alpha-cristobalite SiO2 (101) surface carrying 4.9 × 10¹⁴ single silanols/cm², band of the bend of OH bonded to Si (one mode per cell) at the reacting site after the step Zr-O-H* + Hf(NMe2)4 → Zr-O-Hf(NMe2)3* + HNMe2 (earlier: ZrCl4 binds at O-H and loses Cl as HCl, then H2O replaces the grafted group's Cl with OH, releasing HCl (three times)), 1.6 nm² cell
functional: rev-vdW-DF2
remark: not checked against measurements; the product may have lower forms
infrared band strength per cell for out-of-plane polarisation: 12 km/mol

bixbyite In2O3 (space group Ia-3), W on In's site next to Zn on In's site, charge +2, on the In site with 6 O at 2.13 to 2.23 Å
functional: r2SCAN meta-GGA
Bader charge of one O atom 1.3 Å from the defect center: -1.13 e
Bader charge of one O atom 1.6 Å from the defect center: -1.21 e
Bader charge of one O atom 2.5 Å from the defect center: -1.19 e
Bader charge of one O atom 2.6 Å from the defect center: -1.27 e
Bader charge of one O atom 2.7 Å from the defect center: -1.27 e
Bader charge of one O atom 2.9 Å from the defect center: -1.27 e

cubic Pd (space group Fm-3m), P hopping between interstitial positions, under 1 bar each of PH3 and H2, as if the solution stayed dilute and no compound formed
functional: PBEsol + harmonic transition-state theory on rescaled r²SCAN geometries and vibrations
remark: not checked against measurements; run without spin, though r2SCAN would give the crystal moments; beyond the dilute limit, so only a formal value
log10 permeability in atoms/(m·s) at 100 °C: 19.3
log10 permeability in atoms/(m·s) at 400 °C: 21.2
log10 permeability in atoms/(m·s) at 800 °C: 22.2

ferroelectric Pca2_1 Hf0.5Zr0.5O2(001) film sandwiched between Pd(110) electrodes under short-circuit conditions, 8 cation planes thick, ordered alloy, fcc Pd strained to fit the film, abrupt single-domain model, polarization counted from cubic fluorite, at the interface that the polarization points away from
functional: r²SCAN+rVV10
remark: not checked against measurements; an electrode reconstructed
areal density of O(film)–Pd(electrode) contacts: 10.1 per nm²
shortest O(film)–Pd(electrode) distance: 1.98 Å
mean separation of film O and electrode Pd atoms in contact across the interface: 2.07 Å
areal density of Zr(film)–Pd(electrode) contacts: 7.6 per nm²
shortest Zr(film)–Pd(electrode) distance: 2.91 Å
mean separation of film Zr and electrode Pd atoms in contact across the interface: 3.30 Å

tetragonal VAl3 (space group I4/mmm), D022 structure, in tension along [110], other stresses relaxed
functional: DFT (PBEsol)
true stress in tension at 1% strain: 2.87 GPa
true stress in tension at 2.5% strain: 6.71 GPa
true stress in tension at 5% strain: 12.0 GPa
true stress in tension at 7.5% strain: 16.2 GPa
true stress in tension at 10% strain: 19.3 GPa
true stress in tension at 12.5% strain: 21.7 GPa

ligand redistribution TiH2I2(g) + SiH4(g) → TiH3I(g) + SiH3I(g)
functional: r²SCAN-D4//ωB97X-D3(BJ)
remark: not checked against measurements
enthalpy of reaction at 298 K: 130.5 kJ mol⁻¹

bilayer of HfSSe (S-Hf-Se from the bottom) in AbC BcA stacking, sites lettered from the bottom, anions in capitals
functional: optB86b-vdW
remark: not checked against measurements
electrostatic potential of the top vacuum region relative to the bottom one: -48.9 mV
rigid-layer shear (C) mode frequency: 9.5 cm^-1
rigid-layer breathing mode frequency: 27.9 cm^-1

oxidation of the Si-C linkage of SiF3-CH2SiH3 (a SiC or SiCO cluster model) by H2O2 and F⁻ anion in aqueous solution, 3 further explicit waters, etchant at 1 mol/L, its parts already together, multistep oxidation
functional: PBE0-D3(BJ)/SMD//B3LYP-D4
remark: this method missed its lab check
Gibbs free energy of activation ΔG‡ at 25 °C for the greatest climb from the reactants or any previously reached minimum: 107.8 kJ mol⁻¹
base-10 logarithm of the per-bond Eyring rate in s⁻¹ at 25 °C and a pre-associated etchant concentration of 1 mol L⁻¹: -6.1

amorphous 2:3:1 indium-gallium-zinc oxide, In atom (bonded to 5 O; 2.52 Å from the defect) at interstitial H (charge +1; as a hydroxyl; nearest metals In at 2.5 Å, In at 2.6 Å, In at 2.8 Å, In at 2.9 Å and Ga at 3.1 Å)
functional: LAK on r²SCAN geometries
remark: such values missed their lab check, which had only other elements; a learned potential made the glass
indium-115 quadrupolar coupling C_Q: 246 MHz

2H-AlN, Ti–H defect pair (Ti_{Al}–H_{i}), net spin 1 μB at charge +1 and 0 μB at charge 0, in a metastable form at charge +1
functional: HISS + one-dimensional multiphonon theory with HSE06 coupling
remark: one charge is never the lowest (negative U); such values missed their lab check badly, and real capture can be far faster
direct multiphonon hole capture cross-section at 300 K, charge state 0: 2.2e-16 cm²

beta-Si3N4 (space group P6_3/m), Al dopant on a Si site, neutral, 1 unpaired electron
functional: r2SCAN meta-GGA
remark: sensitive to a small gap between the defect's levels
smallest eigenvalue of the on-site force-constant matrix of Al: 18.0 eV/Å²
on-site IFC of Al (intermediate axis): 27.6 eV/Å²
on-site IFC of Al (stiffest axis): 30.8 eV/Å²

amorphous 1:3:2 indium-gallium-zinc oxide, Ga atom (bonded to 4 O; 3.80 Å from the defect) at an O vacancy with one H 3.9 Å away (charge -1; as H on metal; the missing O was bonded to 1 Ga and 3 Zn; the metals nearest to the vacant site are Ga at 1.6 Å, Zn at 1.6 Å, Ga at 2.0 Å, Ga at 3.2 Å and Ga at 3.3 Å)
functional: r2SCAN meta-GGA
remark: not checked against measurements; a learned potential made the glass; it may ionize in a larger cell; metals trap two of the electrons, and in HSE06 such forms are almost never as stable as charge +1; without the cell's charged background, about 0.2 eV higher per unit of positive charge; with the core hole its sign may differ
initial-state Ga 1s binding energy relative to the average for gallium in the defect-free film: 0.05 eV
initial-state Ga 1s core-level shift (CLS) from the same atom's binding energy in the pristine structure: -0.03 eV

an extra Ni atom in organosilicate glass (SiCOH) with one methyl group to three Si, charge -1, Fermi level at mid-gap, mean over cells' lowest sites
functional: HSE06 on r²SCAN geometries
remark: not checked against measurements; the glass is a bond-switching model
solution energy relative to an isolated Ni atom: 1.17 eV

loss of one N atom from adsorbed N2O to the Mo(110) surface, leaving NO* and N*, at an oxygen precoverage of 10.7 atoms per nm², 1.12 nm² cell
functional: harmonic transition-state theory on RPBE//rev-vdW-DF2
remark: the layer rearranges into a higher form than its reference, and a lower one may exist; the layer has a lower arrangement that the search missed; the barrier may be far too high, as the path may not begin at the reactant's lowest pose; the barrier may be far too high, as the top wasn't joined to the reactant; no saddle, as the path falls straight to the products
log₁₀(k_−1/s⁻¹), reverse step, per site with θ = 1 for each reacting adsorbate, T = 300 °C: -9.3

m-ZrO2, N–Sc defect pair (N_{O}–Sc_{Zr}), in its lowest form at each charge
functional: r2SCAN meta-GGA
remark: the pair may not be bound; not checked against measurements
lowest eigenvalue of the elastic dipole tensor in charge state -2, with the Fermi level at the VBM (positive for lattice expansion): 0.5 eV
middle of the three eigenvalues of the elastic dipole P, charge state q = -2, Fermi level pinned at the VBM, P > 0 for expansion: 1.5 eV
maximum eigenvalue of the elastic dipole tensor Pij for q = -2 and EF = E_VBM (positive = expansive): 10.0 eV

amorphous In-Ga-Zn oxide (In:Ga:Zn = 1:1:2), O atom (bonded to 1 In, 1 Ga and 1 Zn; 3.62 Å from the defect) at an O vacancy holding one H (charge -1; as H on metal; the missing O was bonded to 1 In, 1 Ga and 2 Zn; nearest metals In at 1.7 Å, Zn at 2.1 Å, Zn at 2.2 Å, Ga at 2.6 Å and Ga at 3.5 Å)
functional: LAK on r²SCAN geometries
remark: such values missed their lab check; a learned potential made the glass; metals trap two of the electrons, and in HSE06 such forms are almost never as stable as charge +1
oxygen-17 quadrupolar coupling C_Q: 3.44 MHz

protonolysis reaction HfI4(g) + CH3SH(g) → Hf(CH3S)I3(g) + HI(g)
functional: transition-state theory with Eckart tunneling on ωB97M-V//ωB97X-D3(BJ)
remark: this method missed its lab check on rates
base-10 logarithm of the limiting high-pressure rate constant k∞ in cm³ molecule⁻¹ s⁻¹ at 100 °C: -23.3
base-10 logarithm of the limiting high-pressure rate constant k∞ in cm³ molecule⁻¹ s⁻¹ at 200 °C: -21.3
base-10 logarithm of the limiting high-pressure rate constant k∞ in cm³ molecule⁻¹ s⁻¹ at 300 °C: -19.9
base-10 logarithm of the limiting high-pressure rate constant k∞ in cm³ molecule⁻¹ s⁻¹ at 400 °C: -18.9

ferroelectric Pca2_1 HfO2(111) film sandwiched between Ru(0001) electrodes under short-circuit conditions, 6 cation planes thick, hcp Ru strained to fit the film, abrupt single-domain model, polarization counted from cubic fluorite, with 1/2 O added and 1/2 H added for each outermost cation at its top interface, polarized toward the top interface
functional: RPBE on r²SCAN+rVV10 geometries
remark: the same calculation in HSE06 missed its lab check
electron Schottky barrier height with polarization pointing away from the interface: 2.00 eV
electron barrier Φe at the interface with positive bound polarization charge: 2.20 eV
p-type SBH (polarization away from the interface): 2.57 eV
φBp at the interface where P points from the film into the electrode: 2.37 eV

Ga-Zn-O in the amorphous phase (Ga:Zn at. ratio 1:5), O atom (bonded to 4 Zn; 2.75 Å from the defect) at interstitial H (charge -1; as H on metal; nearest metals Zn at 1.6 Å, Zn at 1.6 Å, Zn at 2.8 Å, Zn at 2.9 Å and Zn at 3.2 Å)
functional: LAK on r²SCAN geometries
remark: such values missed their lab check; a learned potential made the glass; usually not the lowest form at this charge; includes a lasting rearrangement of the glass
oxygen-17 quadrupolar coupling C_Q: -2.51 MHz

model 3 of an N-containing O vacancy near the interface of SiO2 on Si(001), 0.3 Å into the Si from interface 1
functional: HSE06 hybrid DFT
remark: one site in one model; its depth differs with its charge
M_tot (spin) for charge state +1: 0.00 Bohr magnetons
nearest-neighbor distance of the N atom, to Si, charge state +1: 1.708 Å
partial charge of the nitrogen atom from intrinsic atomic orbitals, charge state +1: -1.09 e

Co atom adsorbed on the surface of a freestanding 1T-HfS2 monolayer
functional: r²SCAN+rVV10
remark: a shallow level, mostly set by the cell's size; depends on the cell's size; such values missed their lab check
(0/1+) defect level above the top of the valence band: 1.29 eV
(0/1+) defect level below the bottom of the conduction band: 0.34 eV
(+1/0) charge transition level relative to the vacuum level: -5.42 eV

elementary step W(C2H5)Cl5* + H* → WCl5* + C2H6* on W(110)
functional: harmonic transition-state theory on optB88-vdW//rev-vdW-DF2
remark: the same calculation in rev-vdW-DF2 missed its lab check on barriers; only an estimate, as no saddle converged
log10 k_fwd (s⁻¹ per site, unit coverages) at 200 °C: 10.1
log10 k_fwd (s⁻¹ per site, unit coverages) at 300 °C: 10.4
log10 k_fwd (s⁻¹ per site, unit coverages) at 400 °C: 10.6
log₁₀(k_−1/s⁻¹), reverse step, per site with θ = 1 for each reacting adsorbate, T = 300 °C: -13.9

clean MgO(100), ligand transfer O* + SOBr2 → O-SOBr* + Br*, which hands Br to a top Mg atom (originally bonded to 5 O), 1.41 nm² cell
functional: HSE06-D3(BJ)//r²SCAN+rVV10
remark: not checked against measurements
initial-state adsorption energy E_ads (negative values indicate binding): -2.15 eV

monoclinic HfO2, Al–Li defect pair (Al_{Hf}–Li_{i}), charge +1, spin 1/2, about C1 symmetry, nucleus: Hf with 7 O at 2.05 to 2.23 Å, 2.2 Å from the atom with the most spin
functional: PBEsol on HSE06 geometries
spin density integrated over the atom's Voronoi cell: -0.010 electrons

adsorbed O3 on Ru(10-15) with preadsorbed O at 8.9 atoms/nm², 1.35 nm² cell
functional: r²SCAN+rVV10//rev-vdW-DF2
remark: the same calculation in rev-vdW-DF2 missed its lab check on clean surfaces; an adsorbed state may be short-lived; it may split as it lands; the search may have missed a lower arrangement of the layer
E_ads (negative if bound): -2.90 eV
ΔE_ads relative to the clean surface (positive = weaker adsorption): 1.47 eV

oxygen vacancy (V_O) in amorphous indium gallium zinc oxide with In:Ga:Zn = 3:1:2, 168-atom sample no. 6
functional: DD-PBE0 + transition-state theory with r²SCAN prefactors
remark: a learned potential made the glass; not checked against measurements; corrected for the glass's own relaxation; a lower path may be missing
log₁₀(D₀ / cm² s⁻¹) for charge state +2, 100–400 °C: -0.5

TaC (space group Fm-3m), in shear on (001) along [110], other stresses relaxed
functional: DFT (PBEsol)
remark: past the first instability in r2SCAN
true (Cauchy) shear stress when sheared by 21%: 33.8 GPa
true (Cauchy) shear stress when sheared by 24.5%: 36.3 GPa
true (Cauchy) shear stress when sheared by 26.6%: 36.6 GPa
true (Cauchy) shear stress when sheared by 28%: 36.5 GPa
true (Cauchy) shear stress when sheared by 29.8%: 35.9 GPa
true (Cauchy) shear stress when sheared by 31.5%: 34.7 GPa

silicon vacancy (V_Si) near the interface of SiO2 with (001)-oriented Si0.75Ge0.25 coherently strained to silicon, 3.5 Å into the Si0.75Ge0.25 from interface 1
functional: r2SCAN meta-GGA
remark: one site in one model; one charge is only metastable; the defect moves or rebonds away from this site; a nearby site is lower; a lower state of another sort isn't counted; includes a wider rearrangement of the stack; the same calculation in HSE06 missed its lab check
thermodynamic charge transition level ε(+2/0) referenced to the Si0.75Ge0.25 valence band maximum: -0.28 eV

an O vacancy near the interface of amorphous HfO2 on amorphous In2O3, 0.6 Å into the amorphous In2O3 from interface 1, at a site bonded to 1 Hf + 2 In
functional: HISS
remark: one site in one model; shallow levels aren't counted; a lower state of another sort isn't counted; a lower structure may be missing
stable charge state at the VBM of amorphous In2O3: 2 e
stable charge state at the CBM of amorphous In2O3: 0.00 e

GaMe3 adsorbed on bare Au(111), coverage 0.86 per nm², reacted: split into GaC2H6 (on Au) and CH3 (on Au), 1 Ga-C bond opened
functional: vdW-DF2
remark: the same calculation in r2SCAN+rVV10 missed its lab check; the product may have another structure in this method; the real surface's reconstruction is left out; other products may be lower
reactive adsorption energy from the gas (negative if exothermic): -0.78 eV

Si(100)-(2×1):F with one F on each dimer atom, etch step F(g) → F (on the site's own Sn), with the surface's Si-Si parted, and Si-F formed, and Sn-F parted (the first reaction of F• near the Sn-Si back bond of (*Si)SnF3; once the site has reacted with 2 F2; Sn in place of the reacting Si atom), 1.18 nm² cell
functional: r²SCAN+rVV10
remark: not checked against measurements
reaction energy referenced to the separated reactants: -3.70 eV

HfZrO4 (space group Pc), Sc–Sc defect pair (Sc_{Hf}–Sc_{Hf}), polar orthorhombic phase, Hf and Zr in alternate (001) planes, charge -1, spin 1/2, about C1 symmetry, nucleus: Sc with 7 O at 2.11 to 2.31 Å, part of the defect, 2.15 Å from the atom with the most spin
functional: DD-PBE0 on HSE06 geometries
remark: transition-metal guests' couplings missed their lab check; this charge is never the stable one
scandium-45 isotropic hyperfine constant: -15.3 MHz
axial ⁴⁵Sc HFC parameter b (A∥ = A_iso + 2b): -0.31 MHz